{"formula": "the reaction SiF2CH3* → SiFCH3* + F* on Si-terminated hexagonal MoSi2(10-11)", "xc": "harmonic transition-state theory on optB88-vdW//rev-vdW-DF2", "remark": "the same calculation in rev-vdW-DF2 missed its lab check on barriers; no saddle was found on the path", "log10 of the forward rate coefficient in s⁻¹ at 200 °C": 13.0, "log10 of the forward rate coefficient in s⁻¹ at 300 °C": 13.1, "log10 of the forward rate coefficient in s⁻¹ at 400 °C": 13.1, "log10(k_rev/s⁻¹) at 300 °C, per site at unit coverages": 11.7}
{"formula": "amorphous In-Zn oxide (In:Zn = 1:2)", "case": "H atom (neighbours Zn at 1.85 Å (which has 3 O), In at 1.89 Å (4 O), In at 2.21 Å (5 O); nearest O at 2.70 and 2.74 Å) at an O vacancy holding two H (charge +2; as one H on metal and a hydroxyl; the missing O was bonded to 2 In and 2 Zn; nearest metals Zn at 1.9 Å, In at 2.0 Å, In at 2.3 Å, Zn at 3.0 Å and Zn at 3.5 Å)", "xc": "LAK on r2SCAN geometries", "remark": "such values missed their lab check, which had only other elements; a learned potential made the glass", "electric quadrupole coupling constant C_Q of the ²H nucleus [MHz]": 0.041, "EFG tensor asymmetry": 0.72}